First-principles data

Within DFT-r2SCAN, V₂Co₂Zn (P4/mbm) is found to have an average DOS within approximately ±0.2 eV of the Fermi level of 0.676 states/eV per atom, an arithmetic mean of the Voigt and Reuss shear moduli of 70.54 GPa, a Hill-averaged Young's modulus of 189.9 GPa, an elastic stiffness constant C11 of 269.5 GPa, an elastic stiffness constant C12 of 167.6 GPa and an elastic stiffness constant C13 of 168.3 GPa.
A (101̄1) slab of IrCo (R3̄m) (t_film = 4.5 Å) was studied in DFT-PBEsol, where its average DOS within approximately ±0.2 eV of the Fermi level equals 1.256 states/eV per atom, its electron spin polarization in an energy window around E_F equals -16.20 % and its largest local spin magnetic moment μ_spin equals 1.792 Bohr magnetons.
Within DFT-HSE06, a (100) slab of Ta₂RuPt (I4/mmm) (t_film = 8.1 Å) is found to have an average DOS within approximately ±0.2 eV of the Fermi level of 0.726 states/eV per atom.
Within DFT-PBEsol, a (110) slab of MgRh₂In (Fm3̄m) (t_film = 6.6 Å) (remark: doubtful) is found to have an average DOS within approximately ±0.2 eV of the Fermi level of 0.684 states/eV per atom.
The (11-20) surface of Mg4IrPtSi2 (P-6m2) (4.2 Å film) was studied in DFT-r2SCAN, where its average DOS within approximately ±0.2 eV of the Fermi level equals 0.527 states/eV per atom.
Within DFT-r2SCAN, a (110) slab of TiW₄ (I4/m) (t_film = 5.0 Å) is found to have an average DOS within approximately ±0.2 eV of the Fermi level of 0.882 states/eV per atom.
Within DFT-HSE06, a (112̄0) slab of LaAgPb (P6₃mc) (t_film = 9.7 Å) is found to have an average DOS within approximately ±0.2 eV of the Fermi level of 0.209 states/eV per atom.
Within DFT (LDA), Sc₄TiIr₅ (P4/mmm) (remark: doubtful) is found to have an average DOS within approximately ±0.2 eV of the Fermi level of 0.445 states/eV per atom.
The (10-10) surface of MgLaIr2Ge2 (P-3m1) (11.2 Å film) was studied in DFT-PBEsol (remark: doubtful), where its average DOS within approximately ±0.2 eV of the Fermi level equals 0.576 states/eV per atom.
A (110) slab of Ti₂RuAu (P4/mmm) (t_film = 6.4 Å) was studied in DFT-PBEsol, where its average DOS within approximately ±0.2 eV of the Fermi level equals 0.892 states/eV per atom.
Within DFT-PBEsol, a (001) slab of CsF₂ (I4/mmm) (t_film = 10.7 Å) is found to have an average DOS within approximately ±0.2 eV of the Fermi level of 0.958 states/eV per atom.
A (110) slab of TiTa₄Mn₅ (P4/mmm) (t_film = 8.5 Å) was studied in DFT-PBEsol, where its average DOS within approximately ±0.2 eV of the Fermi level equals 0.917 states/eV per atom, its electron spin polarization in an energy window around E_F equals -20.03 % and its largest local spin magnetic moment μ_spin equals 1.547 Bohr magnetons.
Within DFT (LDA), a (100) slab of Fe₂NiAs (I4/mmm) (t_film = 3.5 Å) is found to have an average DOS within approximately ±0.2 eV of the Fermi level of 0.925 states/eV per atom, an electron spin polarization in an energy window around E_F of -45.48 % and a largest local spin magnetic moment μ_spin of 2.993 Bohr magnetons.
Within r²SCAN+SOC, Nb₂Cu (P4/nmm) is found to have an average DOS within approximately ±0.2 eV of the Fermi level of 0.715 states/eV per atom.
Within optPBE-vdW, a (001) slab of Ag₂Zn₈Ga (C2/m) (t_film = 19.0 Å) is found to have an average DOS within approximately ±0.2 eV of the Fermi level of 0.278 states/eV per atom.
A (311) slab of L12 Pt₃Ag (t_film = 7.1 Å) was studied in DFT (LDA) (remark: doubtful), where its average DOS within approximately ±0.2 eV of the Fermi level equals 1.231 states/eV per atom.
Within DFT-PBEsol, a (001) slab of Fe₃Ni₈ (C2/m) (t_film = 8.6 Å) is found to have an average DOS within approximately ±0.2 eV of the Fermi level of 0.968 states/eV per atom, an electron spin polarization in an energy window around E_F of -65.86 % and a largest local spin magnetic moment μ_spin of 2.938 Bohr magnetons.
Within DFT-PBEsol, a slab cut parallel to the (100) plane of Sr₂Pd₂Bi₃ (~11 Å thick, indexed on the ordered crystal's axes, outermost Bi replaced by As) (remark: doubtful) is found to have an average DOS within approximately ±0.2 eV of the Fermi level of 0.290 states/eV per atom.
A (100) slab of Sr₂CuO₂ClBr (I4mm) (t_film = 7.9 Å) was studied in DFT-PBEsol, where its average DOS within approximately ±0.2 eV of the Fermi level equals 0.430 states/eV per atom.
Within DFT-PBEsol, a slab cut parallel to the (100) plane of La₂Rh₂Bi (~8 Å thick, indexed on the ordered crystal's axes, outermost La replaced by Nd) is found to have an average DOS within approximately ±0.2 eV of the Fermi level of 1.225 states/eV per atom, an electron spin polarization in an energy window around E_F of 62.02 % and a largest local spin magnetic moment μ_spin of 3.107 Bohr magnetons.
ZrCrGe (P6̄2m) was studied in DFT-PBEsol, where its average DOS within approximately ±0.2 eV of the Fermi level equals 0.449 states/eV per atom, its electron spin polarization in an energy window around E_F equals 13.96 %, its arithmetic mean of the Voigt and Reuss shear moduli equals 88.89 GPa, its Hill-averaged Young's modulus equals 222.5 GPa, its elastic stiffness constant C11 equals 274.1 GPa and its elastic stiffness constant C12 equals 90.20 GPa.
Within HSEsol, a (110) slab of ordered NiGa₀.₈Al₀.₂ (P4/mmm) (t_film = 8.2 Å) (remark: doubtful) is found to have an average DOS within approximately ±0.2 eV of the Fermi level of 0.394 states/eV per atom.
Within r²SCAN+rVV10, a (001) slab of V₁₀Mn (C2/m) (t_film = 14.6 Å) is found to have an average DOS within approximately ±0.2 eV of the Fermi level of 1.404 states/eV per atom.
A (100) slab of In₂GaTe₂Se (Imm2) (t_film = 8.4 Å) was studied in DFT-PBEsol, where its average DOS within approximately ±0.2 eV of the Fermi level equals 0.424 states/eV per atom.